| formula | space group | system | lab value | method | remark | surface energy σ [J m-2] |
|---|---|---|---|---|---|---|
| cubic PbHfO3 | Pm-3m | (310) surface | - | DFT (r2SCAN) | perhaps lowered by a distortion | 1.02 |
| DyPt8P2 | C2/m | (11-2) surface | - | DFT (r2SCAN) | - | 1.55 |
| Sc8C3N | R-3m | (0001) surface | - | DFT (r2SCAN) | - | 1.31 |
| (0001)-oriented hexagonal MoCo₃ surface | P6̄m2, No. 187 | - | - | DFT (r2SCAN) | - | 2.25 |
| TlBH4 | P42/nmc | (110) surface | - | DFT (r2SCAN) | - | 0.10 |
| (110)-oriented B11 TiAu surface | - | - | - | DFT (r2SCAN) | - | 1.61 |
| (112)-oriented orthorhombic CoAl₆ surface | Cmcm, No. 63 | without spin polarization | - | r2SCAN+rVV10 | perhaps lowered by a distortion | 1.22 |
| hemimorphite (Zn₄Si₂O₇(OH)₂·H₂O) | - | (310) slab | - | r2SCAN+rVV10 | perhaps lowered by a distortion | 0.85 |
| (001)-oriented orthorhombic lanthanum scandate surface | - | - | - | DFT (r2SCAN) | - | 1.31 |
| (110)-oriented rock-salt indium phosphide surface | Fm3̄m, No. 225 | - | InP (F-43m): surface energy 0.86 J/m² ((110) face, fracture surface energy) | DFT (r2SCAN) | - | 0.62 |
| (102)-oriented monoclinic Sn₃WO₆ surface | C2/c, No. 15 | - | - | r2SCAN+rVV10 | perhaps lowered by a distortion | 0.30 |
| (213̄0)-oriented trigonal Fe₂Zn surface | P3̄m1, No. 164 | - | - | r2SCAN+rVV10 | - | 2.33 |